At the DFT-r2SCAN level, KMo2O5 (No. 10) shows a bulk modulus K of 189 GPa.
At the DFT-r2SCAN level, CsHf8N11 (P-3m1) shows a density ρ of 7.49 g cm⁻³, an E_compound − E_competing phases of 277 meV per atom and a crystal binding energy relative to isolated atoms of 6.69 eV/atom.
At the a hydrogen-like model (on r²SCAN's band mass) level, Ge on Tl's site in Mg2TlSn2As5 (C2) (remark: a hydrogen-like estimate) shows an EC − ED of 0.01 eV and an energy separation between the deepest defect level and the nearest band edge of 0.01 eV.
At the DFT-r2SCAN level, LuPSe (No. 62) shows a bulk modulus K of 85 GPa.
According to DFT-r2SCAN, Ba7KNb4O24Sc4 (No. 215) has a volume of 13.9 Å³/atom.
According to DFT-r2SCAN, AgCu3O4 (No. 187) has a rigidity modulus of 45 GPa and a modulus of elasticity of 122 GPa.
According to r²SCAN+rVV10, vanadium(IV) telluride (VTe2) (No. 12) has a density ρ of 6.55 g cm⁻³, an E_compound − E_competing phases of 99 meV per atom, a crystal binding energy relative to isolated atoms of 3.76 eV/atom and a DOS(EF) of 0.47 per eV per atom.
According to DFT-r2SCAN, AlLiMgS4Zn (No. 7) has a CB to CB+1 separation ΔE at the CBM k-point of 0.76 eV, a minimum VB1–VB2 splitting over states near the VBM of 0.01 eV, a hole effective mass in the lightest direction of 1.42 mₑ, an effective hole mass mh* along the direction of largest mass of 2.51 mₑ, an energy separation between the VBM and the opposite-spin valence band edge of 0.00 eV and a VB1–VB2 splitting at the VBM of 0.02 eV.
At the DFT-r2SCAN level, B5Ba2LiO10 (No. 11) shows a separation between the self-trapped electron level and the bottom of the conduction band of 2.93 eV and a stabilization energy due to electron self-trapping of 0.89 eV.
At the DFT-r2SCAN level, Y6HfTcSi8O28 (P1) shows a volume of 12.8 Å³/atom.
According to derived from HSE06, and from the study of self-trapping (r²SCAN, with the carrier's self-interaction removed), with any spin-orbit correction, K4CaSi2Se2S4 (C2) has a calculated Eg (incl. any SOC shift) − STH level depth of 3.03 eV.
According to r²SCAN+rVV10, the (131) facet of Ag2Pt (No. 63) has a surface energy of 1.47 J/m^2.
According to r²SCAN+rVV10, HgZnBeTe3 (Imm2) has an E_f of -0.35 eV/atom.
According to r²SCAN, against HSE06's band edges, the Ag interstitial in monoclinic monocalcium gallate has an EC − ED of 0.48 eV, an energy separation between the deepest defect level and the nearest band edge of 0.90 eV and an acceptor ionization energy of 4.40 eV.
According to r²SCAN+U, Cs2CrO4 (P-3m1) has a calculated energy band gap of 3.40 eV.
At the r²SCAN+U level, Ni16O32PoSi7 (No. 160) shows an E_f of -1.87 eV/atom.
According to r²SCAN+rVV10, the (011) surface of CsMgSiTe3 (P21/c) has a χ (semilocal DFT) of 2.13 eV and a semilocal IP of 4.42 eV.
At the vdW-DF3-opt2 level, In6Se17W4 (No. 143) shows a magnetization M of 0.00 μB/atom.
According to DFT-PBEsol, Cr3N2Pt2 (No. 164) has a density ρ of 13.11 g cm⁻³, an E_compound − E_competing phases of 7 meV per atom and a DOS(EF) of 0.88 per eV per atom.
According to DFT-r2SCAN, the (112) facet of Pt3Sn (No. 139) has a work function φ of 5.10 eV.
At the the study of doping limits (r²SCAN, against HSE06's band edges) level, Nb9O21(PO4) (I-4) shows a p-type doping limit relative to the valence band maximum of 1.78 eV and an n-type doping limit (E_CBM − EF) of -0.55 eV.
At the DFT-r2SCAN level, the (010) facet of AlGa2Mn3 (No. 65) shows a work function φ of 4.44 eV.
At the r²SCAN+D4 level, the (40-3) facet of Nb2PtTe6 (No. 12) shows a surface energy of 0.25 J/m^2.
At the DFT-r2SCAN level, Ir2TaGa (I4/mmm) shows a volume of 15.0 Å³/atom.